{"compound": "Nb2WRh3Al6", "space_group": "Cmmm", "method": "PET-OMat-S (machine-learned potential)", "S-wave velocity of the polycrystalline material [km/s]": 3.122, "elastic Debye temperature θD [K]": 421.3}
{"compound": "Ta5MoIr6", "space_group": "Pm", "method": "MACE-MPA-0 (machine-learned potential)", "S-wave velocity of the polycrystalline material [km/s]": 2.294, "elastic Debye temperature θD [K]": 304.8}
{"compound": "Na2AgAuPb2Se4", "space_group": "P-1", "method": "SevenNet-l3i5 (machine-learned potential)", "S-wave velocity of the polycrystalline material [km/s]": 1.100, "elastic Debye temperature θD [K]": 119.7}
{"compound": "Sc6BiSb2Se3", "space_group": "C2/m", "method": "DFT (r2SCAN)", "S-wave velocity of the polycrystalline material [km/s]": 2.827, "elastic Debye temperature θD [K]": 328.0}
{"compound": "Zn4Hg4TeSSe6", "space_group": "Pm", "method": "Stillinger-Weber (force field)", "S-wave velocity of the polycrystalline material [km/s]": 1.866, "elastic Debye temperature θD [K]": 211.4}
{"compound": "MnFe3Co10", "space_group": "Pm", "method": "MEAM (force field)", "S-wave velocity of the polycrystalline material [km/s]": 2.947, "elastic Debye temperature θD [K]": 438.5}
{"compound": "Fe2RuB3", "space_group": "R32", "method": "PET-OMat-S (machine-learned potential)", "S-wave velocity of the polycrystalline material [km/s]": 4.526, "elastic Debye temperature θD [K]": 725.2}
{"compound": "BaSrSn3O8", "space_group": "Cm", "method": "MACE-MPA-0 (machine-learned potential)", "S-wave velocity of the polycrystalline material [km/s]": 2.574, "elastic Debye temperature θD [K]": 340.3}
{"compound": "BaSr2Zn3O6", "space_group": "C2", "method": "rigid-ion Morse (force field)", "S-wave velocity of the polycrystalline material [km/s]": 2.277, "elastic Debye temperature θD [K]": 303.1}
{"compound": "SrCaIrAuIn4", "space_group": "P1", "method": "PET-OMat-S (machine-learned potential)", "S-wave velocity of the polycrystalline material [km/s]": 1.650, "elastic Debye temperature θD [K]": 189.2}
{"compound": "MgCd3Cu6Si2", "space_group": "P3m1", "method": "MACE-MPA-0 (machine-learned potential)", "S-wave velocity of the polycrystalline material [km/s]": 2.457, "elastic Debye temperature θD [K]": 332.4}
{"compound": "Cs2K2CdAsP", "space_group": "R3m", "method": "DFT (r2SCAN)", "S-wave velocity of the polycrystalline material [km/s]": 1.382, "elastic Debye temperature θD [K]": 132.1}
{"compound": "IrAgAuZn6", "space_group": "Cm", "method": "SevenNet-l3i5 (machine-learned potential)", "S-wave velocity of the polycrystalline material [km/s]": 1.230, "elastic Debye temperature θD [K]": 168.2}
{"compound": "ordered Mo2.5W0.5Si", "space_group": "P-4m2", "method": "DFT (r2SCAN)", "S-wave velocity of the polycrystalline material [km/s]": 3.741, "elastic Debye temperature θD [K]": 507.3}
{"compound": "Cd6Zn6S9TeSe2", "space_group": "P31m", "method": "MACE-MPA-0 (machine-learned potential)", "S-wave velocity of the polycrystalline material [km/s]": 2.073, "elastic Debye temperature θD [K]": 238.2}
{"compound": "Fr3Y2LuS6", "space_group": "C2/m", "method": "DFT (r2SCAN)", "S-wave velocity of the polycrystalline material [km/s]": 2.211, "elastic Debye temperature θD [K]": 236.4}
{"compound": "Mn3Sn2", "space_group": "R-3m", "method": "DFT (PBEsol)", "remark": "not the ground state", "S-wave velocity of the polycrystalline material [km/s]": 2.406, "elastic Debye temperature θD [K]": 322.4}
{"compound": "HgZnCd2S4", "space_group": "Amm2", "method": "WC", "S-wave velocity of the polycrystalline material [km/s]": 1.754, "elastic Debye temperature θD [K]": 206.9}
{"compound": "Hf3ZrMo2Si4", "space_group": "Amm2", "method": "PET-MAD-S 1.6 (machine-learned potential)", "S-wave velocity of the polycrystalline material [km/s]": 3.595, "elastic Debye temperature θD [K]": 462.7}
{"compound": "Ta8Ag3Au", "space_group": "P1", "method": "PET-OMat-S (machine-learned potential)", "S-wave velocity of the polycrystalline material [km/s]": 1.806, "elastic Debye temperature θD [K]": 230.1}
{"compound": "CoPt3CuNi3", "space_group": "C2", "method": "EAM (force field)", "S-wave velocity of the polycrystalline material [km/s]": 1.926, "elastic Debye temperature θD [K]": 281.3}
{"compound": "CdIn2SnAs2P2", "space_group": "Fmm2", "method": "DFT (PBEsol)", "S-wave velocity of the polycrystalline material [km/s]": 2.302, "elastic Debye temperature θD [K]": 256.3}
{"compound": "Ca6Ir6AlGa2", "space_group": "Immm", "method": "PET-OMat-S (machine-learned potential)", "S-wave velocity of the polycrystalline material [km/s]": 2.151, "elastic Debye temperature θD [K]": 260.4}
{"compound": "Ta3VMn4Co8", "space_group": "Pm-3m", "method": "MACE-MPA-0 (machine-learned potential)", "S-wave velocity of the polycrystalline material [km/s]": 2.239, "elastic Debye temperature θD [K]": 320.2}